DFT results

yttrium manganite in No. 9; r2SCAN+U+rVV10; crystallographic density Dx 5.59 g/cc; E_compound − E_competing phases 72 meV atom⁻¹; density of states at the Fermi energy 0.04 per eV per atom; vs experiment: YMnO3 (hexagonal, P63cm): density 5.14 g/cm³ (single crystal)